clean Si(111)-2×2 with adatoms, reaction Ga(C2H5)3(g) → Ga(C2H5)2* + C2H5* (dissociative adsorption; Ga(C2H5)2 goes to the Si rest atom and C2H5 to the Si adatom) at an adatom and the nearest rest atom (bare Si and bare Si), 1.54 nm² cell by transition-state theory on rev-vdW-DF2//r2SCAN+rVV10 (remark: r2SCAN+rVV10 missed its lab check on barriers) -> log10 of the surface reaction rate constant in s⁻¹, starting from the adsorbed state, at 400 °C 10.8, log10 of the surface reaction rate constant in s⁻¹, starting from the adsorbed state, at 600 °C 11.3, log10 of the surface reaction rate constant in s⁻¹, starting from the adsorbed state, at 800 °C 11.5, log10 of the surface reaction rate constant in s⁻¹, starting from the adsorbed state, at 1000 °C 11.7
MgZnO2 (Pmc2₁) with 6.25% Ce substitution for Mg (1.3×10²¹ cm⁻³), chemically ordered alloy, periodic neutral impurities, r2SCAN lattice of the undoped host, spin-orbit coupling neglected by HSE06 on r2SCAN geometries (remark: not checked against measurements) -> E_F − E_C (undoped host with the same number of electrons in jellium) 1.144 eV
otherwise clean GaN(10-10) surface, reaction GeH4(g) + NH2* → NH(GeH3)* + H2(g) (exchange with a surface group; the two bonds swap partners) at a surface Ga atom, H on an adjacent N, 1.32 nm² surface cell by r2SCAN+rVV10 (remark: not checked against measurements) -> activation energy from an intermediate 0.97 eV, saddle-point energy relative to the separated reactants -0.12 eV, reverse reaction barrier measured from an intermediate 0.88 eV
H-decorated O vacancy close to the interface of Al2O3 on Ge(001), 0.4 Å into amorphous Al2O3 from interface 1, the upper Ge(001) face against Al2O3 by r²SCAN (remark: one site in one model; includes a wider rearrangement of the stack; the carrier is trapped on other atoms nearby; its rebonding leaves an atom further out short of a bond; not checked against measurements) -> binding energy E_b referenced to an isolated H atom, positive for a bound state, with the defect charge unchanged at -1 3.25 eV